Within DFT-r2SCAN, the (100) surface of TiMo6 in C2/m (8.9 Å film) is found to have a surface energy of 3.17 J m-2.